DFT (r2SCAN) gives a (10-10)-oriented intermetallic TiV2 surface (P63/mmc) (thickness t = 4.3 Å) an average nearest-neighbour interatomic distance of 2.513 Å, a z_max − z_min of the slab's atomic positions of 2.778 Å and a minimum atomic pair distance r_min of 2.384 Å.